Task: estimate the PET-OMAD-S (machine-learned potential) result for orthorhombic NbRh5 (Cmmm, no. 65) (under biaxial strain of +2.4% in the (001) plane, other dimensions fixed) (remark: without LO-TO splitting).
Answer: highest-frequency Γ mode without LO–TO splitting 217 cm^-1

Q: What does HSE give for orthorhombic CaZnSi (Imma, no. 74) (remark: without LO-TO splitting)?
A: The highest-frequency Γ mode without LO–TO splitting is 254 cm^-1.